Simulation summary

NiFe$_2$AsTe$_2$ (P6$_3$/mmc) by DFT-r2SCAN (remark: the magnetic order is undecided) → net magnetization 0.11 μB/atom
Na$_3$GaP$_2$ (Ibam) by DFT-r2SCAN → net magnetization 0.00 μB/atom
MgAl4B2O10 (P21/c) by DFT-r2SCAN → net magnetization 0.00 μB/atom
Tl2WO6 (P321) by DFT-r2SCAN → net magnetization 0.00 μB/atom
NaGeSiN3 (Cc) by r²SCAN+rVV10 → net magnetization 0.00 μB/atom
Ti$_2$NbCd$_2$N$_2$ (R3m) by DFT-r2SCAN → net magnetization 0.00 μB/atom
ordered Hf$_{0.2}$Ti$_{0.8}$N (I4/m) by DFT-r2SCAN → net magnetization 0.00 μB/atom
Na2HgGeO4 (C2/c) by DFT-r2SCAN → net magnetization 0.00 μB/atom
BeAl$_4$B$_2$O$_{10}$ (P2$_1$/c) by DFT-r2SCAN → net magnetization 0.00 μB/atom
W$_6$AlGe (Pmma) by DFT-r2SCAN → net magnetization 0.00 μB/atom
InSbO$_2$F$_4$ (P2$_1$/c) by r²SCAN+rVV10 → net magnetization 0.00 μB/atom
CaTh(PO4)2 (Pc) by DFT-r2SCAN → net magnetization 0.00 μB/atom
Cr$_5$B$_4$ (P4$_2$/mmc) by DFT-r2SCAN (remark: the magnetic order is undecided) → net magnetization 0.08 μB/atom
Zn$_2$Sn$_2$SbP$_3$ (C2) by r²SCAN+rVV10 → net magnetization 0.00 μB/atom
NaLa$_2$NS$_2$ (P-3m1) by DFT-r2SCAN → net magnetization 0.00 μB/atom
CsRh$_3$O$_6$ (C2/m) by DFT-r2SCAN (remark: the magnetic order is undecided) → net magnetization 0.06 μB/atom
ZnInGaSnAs$_2$P$_2$ (P1) by r²SCAN+rVV10 → net magnetization 0.00 μB/atom
Ir$_2$AlSi (P4/mmm) by DFT-r2SCAN → net magnetization 0.00 μB/atom
AsS$_3$ (P4$_1$32) by r²SCAN+rVV10 → net magnetization 0.00 μB/atom
Mn$_5$Al$_8$ (I-43m) by DFT-r2SCAN → net magnetization 0.00 μB/atom
SrLa$_2$Y$_4$NiBi$_5$S$_2$ (R3m) by r²SCAN+rVV10 → net magnetization 0.00 μB/atom
alpha-NiMoO$_4$ by r²SCAN+U (remark: the magnetic order is undecided) → net magnetization 0.33 μB/atom
La$_8$(CN$_2$)$_3$N$_6$ (P-31m) by DFT-HSE06 → net magnetization 0.00 μB/atom
InAs$_2$O$_6$ (R3c) by DFT-HSE06 → net magnetization 0.00 μB/atom